First-principles data

According to BEEF-vdW on rescaled rev-vdW-DF2 geometries, outward diffusion of O at the Ru(10-10) surface (1.4 O atoms/nm², from its most stable site 2.15 to 4.3 Å deep to that up to 2.15 Å deep) (remark: not checked against measurements; not the effective barrier, as the route passes a lower minimum that would trap the atom) has an E$_{TS}$ − E$_{IS}$ without zero-point energy of 1.37 eV.

At the RPBE on rescaled rev-vdW-DF2 geometries level, O out-diffusion at Si-terminated Mo$_3$Si(110) (1.5 O atoms/nm², from the lowest-energy site at a depth of 2.15–4.3 Å to the lowest-energy site within 2.15 Å below the surface) (remark: not checked against measurements; not the effective barrier, as the route passes a lower minimum that would trap the atom) shows an E$_{TS}$ − E$_{IS}$ without zero-point energy of 0.53 eV.

At the rev-vdW-DF2 level, subsurface F migration toward the Si-terminated (112) surface of tetragonal-phase MoSi$_2$ (most weakly bound atom of a 4.8 atoms/nm² F adlayer (4 per cell), the rest remaining adsorbed, from its most stable site at a depth of 2.15–4.3 Å to its most stable subsurface site within 2.15 Å of the surface) (remark: not checked against measurements; metastable, as a structure with a displaced host atom lies lower; not the effective barrier, as the route passes a lower minimum that would trap the atom) shows an E$_{TS}$ − E$_{IS}$ without zero-point energy of 1.11 eV.

According to rev-vdW-DF2, inward diffusion of H at the Co/Si-terminated CoSi(100) surface (1.3 H atoms/nm², from its most stable site up to 2.15 Å deep to that 2.15 to 4.3 Å deep) (remark: not checked against measurements; not the effective barrier, as the route passes a lower minimum that would trap the atom) has an E$_{TS}$ − E$_{IS}$ without zero-point energy of 0.46 eV.

At the RPBE on rescaled rev-vdW-DF2 geometries level, outward P diffusion at NiSi(111) (Ni/Si termination) (in the b < a < c setting, P surface density 1.3 atoms/nm², from the most stable site in the top 2.15 Å to the most stable adsorbed site) (remark: not checked against measurements; metastable, as a structure with a displaced host atom lies over 1 eV lower; the saddle leads to a state with a displaced host atom; not the effective barrier, as the route passes a lower minimum that would trap the atom) shows an E$_{TS}$ − E$_{IS}$ without zero-point energy of 0.03 eV.